With HSE06 hybrid DFT, we obtain for the Cu_Al defect in monoclinic Al3N4Y in Cm (an ordered alloy, on the 2a site with 4 N neighbours at a mean 1.96 Å) a distance between Cu and its nearest neighbor N in the +4 charge state of 1.89 Å, a Δr(Cu) from the lattice site, q = +4 of 0.73 Å, a distance between Cu and its nearest neighbor N in the +3 charge state of 1.91 Å, a Δr(Cu) from the lattice site, q = +3 of 0.66 Å, a distance between Cu and its nearest neighbor N in the -1 charge state of 1.94 Å and a Δr(Cu) from the lattice site, q = -1 of 0.52 Å.